{"formula": "Cu₃Ge₂NiSi₂Sr₄", "sg": "Fmm2", "xc": "r2SCAN", "formation energy per atom [eV/atom]": -0.40}
{"formula": "tantalum ruthenium germanide TaRuGe", "sg": "P6̄m2", "xc": "PET-OMAD-S (machine-learned potential)", "formation energy per atom [eV/atom]": -0.37}
{"formula": "barium lead oxide BaPb₃O₄", "sg": "Pm", "xc": "WC", "remark": "doubtful: it includes the strain energy of another functional's geometry", "formation energy per atom [eV/atom]": -1.51}
{"formula": "Ca4Ir2PdPtN4", "sg": "Fmmm", "xc": "r2SCAN", "formation energy per atom [eV/atom]": -0.77}
{"formula": "HgZn2SSe2", "sg": "I-4m2", "xc": "HSE06", "formation energy per atom [eV/atom]": -0.68}
{"formula": "Sc2TeSe", "sg": "P-6m2", "xc": "WC", "remark": "doubtful: it includes the strain energy of another functional's geometry", "formation energy per atom [eV/atom]": -1.46}
{"formula": "Fr9Bi2Sb", "sg": "Immm", "xc": "LAK", "remark": "doubtful: it includes the strain energy of another functional's geometry", "formation energy per atom [eV/atom]": -0.35}
{"formula": "ordered Cd₀.₂₅Zn₀.₇₅Se₀.₁₂₅S₀.₆₂₅Te₀.₂₅", "sg": "Cm", "xc": "HSE06", "formation energy per atom [eV/atom]": -0.75}
{"formula": "ordered Hf₀.₇₅Ti₀.₂₅S₀.₇₅Se₁.₂₅", "sg": "Pm", "xc": "r2SCAN+rVV10", "formation energy per atom [eV/atom]": -1.60}
{"formula": "ordered CsZn₀.₂₅Cd₀.₇₅As", "sg": "I4̄2m", "xc": "PET-OMAD-S (machine-learned potential)", "formation energy per atom [eV/atom]": -0.42}
{"formula": "platinum bismuth selenide PtBi₂Se", "sg": "R3̄m", "xc": "r2SCAN+SOC", "remark": "doubtful: it includes the strain energy of another functional's geometry", "formation energy per atom [eV/atom]": -0.14}
{"formula": "InGaAsSb", "sg": "P3m1", "xc": "PBEsol", "formation energy per atom [eV/atom]": -0.15}
{"formula": "monazite-type CaSO4", "sg": "P21/c", "observed": "CaSO4 (orthorhombic, Cmcm): formation enthalpy = -1434.1 kJ/mol (298 K)", "xc": "revTPSS", "remark": "doubtful: it includes the strain energy of another functional's geometry", "formation energy per atom [eV/atom]": -2.17}
{"formula": "Ni8Sb", "sg": "I4/mmm", "xc": "r2SCAN", "remark": "doubtful: it includes the strain energy of another functional's geometry", "formation energy per atom [eV/atom]": -0.01}
{"formula": "C₂MgSSc₄", "sg": "P6̄m2", "xc": "LDA", "remark": "doubtful: it includes the strain energy of another functional's geometry", "formation energy per atom [eV/atom]": -0.94}
{"formula": "Co2Cu2Al", "sg": "R-3m", "xc": "PBEsol", "formation energy per atom [eV/atom]": 0.00}